{"compound": "reaction CH4* → CH3* + H* on Ru/Si-terminated CsCl-type RuSi(110) precovered with 8.2 CH3 per nm²", "system": "surface cell area 0.97 nm²", "method": "harmonic transition-state theory on r²SCAN+rVV10//rev-vdW-DF2", "remark": "the same calculation in rev-vdW-DF2 missed its lab check on clean surfaces' barriers; the barrier may be too high, as the path starts above the reactants' lowest state; the surface itself rearranges; the layer rearranges into a higher form than its reference, and a lower one may exist", "log10 of the reactive sticking coefficient at 300 °C, neglecting site blocking by the layer": -17.7}
{"compound": "reaction Si3H8* → SiH3SiH2* + SiH3* on Si-terminated tetragonal MoSi2(112) precovered with 3.6 (Cp) per nm²", "system": "surface cell area 1.65 nm²", "method": "harmonic transition-state theory on RPBE//rev-vdW-DF2", "remark": "the barrier may be too high, as the path starts above the reactants' lowest state; the layer rearranges into a higher form than its reference, and a lower one may exist; the search may have missed a lower arrangement of the layer", "log10 of the reactive sticking coefficient at 300 °C, neglecting site blocking by the layer": -31.5}
{"compound": "elementary step Co(CH2CHCH2)(CO)3* → Co(CH2CHCH)(CO)3* + H* on CoSi(100) (Co/Si termination, CH2CHCH2 precoverage 2.6 nm⁻²)", "system": "surface cell area 1.56 nm²", "method": "harmonic transition-state theory on r²SCAN+rVV10//rev-vdW-DF2", "remark": "the same calculation in rev-vdW-DF2 missed its lab check on clean surfaces' barriers; any barrier to entering the layer is left out; the slab's lower magnetic state isn't used; may be too fast, as any rise to the separated fragments isn't counted", "log10 of the reactive sticking coefficient at 300 °C, neglecting site blocking by the layer": 0.0}
{"compound": "reaction Ru(CH2CHCHCH2)(PhEt)* → Ru(PhEt)* + CH2CHCHCH2* on Ru(0001) precovered with 7.5 O per nm²", "system": "1.59 nm² cell, PhEt: ethylbenzene", "method": "harmonic transition-state theory on rev-vdW-DF2", "remark": "this method missed its lab check on clean surfaces' barriers; the barrier may be far too high, as the path may not begin at the reactant's lowest pose; DFT didn't follow the whole path; the saddle is mainly another motion than the bond's breaking; may be too fast, as any rise to the separated fragments isn't counted", "log10 of the reactive sticking coefficient at 300 °C, neglecting site blocking by the layer": -3.2}